DFT results

Calculations on Au₃VSSe₃ (R3m) with DFT-HSE06 (remark: without LO-TO splitting) yield a top optical phonon of 387 cm-1. With DFT-PBEsol, we obtain for Ru₂NiAl₃ (P3̄m1) (+4.5% (0001) biaxial strain) (remark: without LO-TO splitting) a top optical phonon of 381 cm-1. Calculations on FrAgCuPo₂ (I4̄m2) with DFT-HSE06 (remark: without LO-TO splitting) yield a top optical phonon of 127 cm-1. With DFT-r2SCAN, we obtain for ordered Mg₀.₅Hg₀.₅I (P6₃/mmc) (remark: without LO-TO splitting) a top optical phonon of 291 cm-1. Calculations on KBC (P6₃/mmc) with DFT (LDA) (remark: without LO-TO splitting) yield a top optical phonon of 865 cm-1. Calculations on ordered CdS₀.₈Te₀.₂ (I4̄) with DFT-r2SCAN (remark: without LO-TO splitting) yield a top optical phonon of 283 cm-1. Calculations on ordered AlP₀.₅Sb₀.₅ (Pmn2₁) with DFT-PBEsol (remark: without LO-TO splitting) yield a top optical phonon of 408 cm-1. With PET-MAD-S 1.6 (machine-learned potential), we obtain for rock-salt tin telluride (uniaxial [110] strain of +2%) (remark: without LO-TO splitting) a top optical phonon of 20 cm-1. Experimentally, unstrained SnTe (rock salt, Fm-3m) has a zone-centre TO phonon of 3.2 meV (4 K).